{"formula": "ScTi2PtN", "sg": "I4/mcm", "case": "Vac_Pt× center, 30-atom supercell, referenced to the pure elements", "xc": "DFT (r2SCAN)", "energy of formation [eV]": 4.53}
{"formula": "Cs2ZrO3", "sg": "Cmcm", "case": "Vac_Cs× center, 36-atom supercell, referenced to the pure elements", "xc": "vdW-DF2", "remark": "doubtful: it includes the strain energy of another functional's geometry", "energy of formation [eV]": 3.37}
{"formula": "Ag2CdGeSeTe3", "sg": "Cm", "xc": "DFT-PBEsol", "V/N [Å³ per atom]": 29.6}
{"formula": "ZnTe", "sg": "P42/mnm", "case": "(100) surface, 18.5 Å film", "observed": "ZnTe (F-43m): ionisation energy = 5.79 eV", "xc": "DFT (r2SCAN)", "IP [eV]": 5.55}
{"formula": "Mn2TiS4", "sg": "Cm", "case": "(010) slab, 6.4 Å thick layer", "xc": "DFT-PBEsol", "vacuum work function [eV]": 5.01}
{"formula": "Zn3S2Te", "sg": "Imm2", "xc": "SevenNet-0 (machine-learned potential)", "remark": "without LO-TO splitting", "maximum zone-center phonon frequency (no LO-TO splitting) [cm⁻¹]": 245}
{"formula": "fluorite-type CoSi2", "case": "Ni_Si center, sublattice concentration 1/32", "xc": "DFT (r2SCAN)", "electronic DOS in a window of about ±0.4 eV centered on the Fermi energy [states/eV per atom]": 0.388}
{"formula": "PtCu4", "sg": "I4/mmm", "xc": "DFT-PBEsol", "V/N [Å³ per atom]": 12.1}
{"formula": "TeSe2", "sg": "C2", "case": "neutral Te vacancy, 24-atom cell, Te-rich", "xc": "DFT (LDA)", "remark": "doubtful: it includes the strain energy of another functional's geometry", "energy of formation [eV]": 1.58}
{"formula": "Cd2SnS2Se", "sg": "P3m1", "xc": "DFT (LDA)", "calculated E_LUMO − E_HOMO [eV]": 0.000}
{"formula": "ordered Mg0.5Cd0.5S", "sg": "P-4m2", "xc": "PBEsol+D3(BJ)", "Hill-averaged shear modulus GH [GPa]": 16.26, "aggregate Young's modulus Y (VRH) [GPa]": 44.89, "mixing enthalpy with respect to F-43m CdS and F-43m MgS [meV per atom]": -0.757, "Voigt-Reuss-Hill Poisson ratio ν_VRH": 0.380, "polycrystalline longitudinal sound velocity [km s⁻¹]": 4.859, "S-wave velocity of the polycrystalline material [km s⁻¹]": 2.135}
{"formula": "PtNiCu2Al6", "sg": "Cm", "case": "(010) slab, 6.2 Å thick layer", "xc": "hybrid DFT (HSE06)", "calculated E_gap [eV]": 0.00}
{"formula": "NaBH4", "sg": "P42/nmc", "case": "Zn substituting for B, 1 in 8", "xc": "DFT-PBEsol", "calculated max. energy gap near EF [eV]": 4.418, "calculated E_LUMO − E_HOMO [eV]": 0.000}
{"formula": "Fe2Pd6Ag", "case": "(001) film, slab thickness of about 8 Å, indexed in the ordered cell, Fe atoms nearest the surface replaced with Mn", "xc": "DFT-PBEsol", "vacuum work function [eV]": 4.22}
{"formula": "Ta2W3TiC6", "sg": "P4mm", "xc": "DFT (r2SCAN)", "electronic DOS in a window of about ±0.4 eV centered on the Fermi energy [states/eV per atom]": 0.386}
{"formula": "In2GaPSb2", "sg": "I-4m2", "case": "Vac_Ga× center, 30-atom supercell, referenced to the pure elements", "xc": "r²SCAN+D3(BJ)", "energy of formation [eV]": 2.58}
{"formula": "RbNa2TaSe4", "sg": "I-42m", "xc": "BEEF-vdW", "orientationally averaged effective hole mass (harmonic average) [m0]": 1.171}
{"formula": "Ba2Au5Ga", "sg": "I4mm", "case": "(100) slab, 16.3 Å thick layer", "xc": "MACE-MPA-0 (machine-learned potential)", "surface energy σ [J/m^2]": 0.56}
{"formula": "Ag3In4Sn", "sg": "P3m1", "case": "Pb_In center (next to 3 Ag and 9 In), sublattice concentration 1/16", "xc": "r²SCAN+rVV10+SOC", "remark": "doubtful: it includes the strain energy of another functional's geometry", "substitution energy [eV]": 0.29}
{"formula": "Hf2TaSSe5", "case": "Nb_Ta center in a sheet, sublattice concentration 1/5", "xc": "PET-OMat-S (machine-learned potential)", "remark": "doubtful: the cells may differ in a second way, such as a distortion that only some of them made, so their differences needn't come from the stated change", "substitution energy [eV]": -0.12}
{"formula": "Fe3Ni2Pt4", "sg": "Imm2", "xc": "PET-OMat-S (machine-learned potential)", "heat of formation [eV/atom]": -0.18}
{"formula": "Al3AsSb2", "sg": "I-4m2", "case": "(100) slab, 10.6 Å thick layer", "xc": "DFT-PBEsol", "IP [eV]": 4.89}
{"formula": "ordered BaAg2Sn0.5Ge1.5", "sg": "P-4m2", "xc": "rMGGAC", "electronic DOS in a window of about ±0.4 eV centered on the Fermi energy [states/eV per atom]": 0.487}
{"formula": "La6NiSn2", "sg": "Fm-3m", "case": "(111) slab, 17.6 Å thick layer", "xc": "PET-OMat-S (machine-learned potential)", "surface energy σ [J/m^2]": 0.48}